PBE+rVV10L run on CoRu₇Ge₄Si₄ in P1, no. 1, close pair (remark: doubtful: it includes the strain energy of another functional's geometry) finished: pair interaction energy E_int (negative values indicate attraction) = -0.098 eV
PBE+D3(BJ) run on Ca₈SCl₁₅ in Cm, no. 8, middle pair (remark: doubtful: the cells may differ in a second way, such as a distortion that only some of them made, so their differences needn't come from the stated change) finished: pair interaction energy E_int (negative values indicate attraction) = -3.417 eV
PET-OMat-S (machine-learned potential) run on Ti₆Si₆C₁₁As in P3m1, no. 156, middle pair finished: pair interaction energy E_int (negative values indicate attraction) = -0.730 eV
PET-OMat-S (machine-learned potential) run on Mg₃Ni₁₈Pt₂B₆ in Fmm2, no. 42, middle pair finished: pair interaction energy E_int (negative values indicate attraction) = -0.085 eV
PBEsol run on Si₆CN₇ in Pm, no. 6, middle pair finished: pair interaction energy E_int (negative values indicate attraction) = 0.021 eV
r2SCAN run on MoWHO₅ in Imm2, no. 44, far pair (remark: doubtful: it includes the strain energy of another functional's geometry) finished: pair interaction energy E_int (negative values indicate attraction) = 0.059 eV
PET-MAD-S 1.6 (machine-learned potential) run on Si₉C₈N in Cm, no. 8, close pair finished: pair interaction energy E_int (negative values indicate attraction) = 0.816 eV
PBE run on CdPd7Si4 in P1, close pair (remark: doubtful: it includes the strain energy of another functional's geometry) finished: pair interaction energy E_int (negative values indicate attraction) = -0.761 eV
rSCAN run on In₃Al₅GaN₉ in P3, no. 143, far pair (remark: doubtful: it includes the strain energy of another functional's geometry) finished: pair interaction energy E_int (negative values indicate attraction) = 0.019 eV
PBEsol run on Hg9Zn9P2S16 in Cm, middle pair (remark: doubtful: the reference from which the result counts may be unsound) finished: pair interaction energy E_int (negative values indicate attraction) = -0.207 eV
LDA run on Sn₂Pt₂S₂SbSe₅ in P3m1, no. 156, middle pair (remark: doubtful: it includes the strain energy of another functional's geometry) finished: pair interaction energy E_int (negative values indicate attraction) = 0.975 eV
LDA run on Te₈I in P1, no. 1, close pair (remark: doubtful: it includes the strain energy of another functional's geometry) finished: pair interaction energy E_int (negative values indicate attraction) = -0.380 eV